Simulation summary

1. Ge2CSn3Si2 (space group Cm): mBEEF (remark: doubtful: it includes the strain energy of another functional's geometry) energy of mixing from Ge3Sn3Si2 and C3Sn3Si2 in the Cm structure 59.00 meV/atom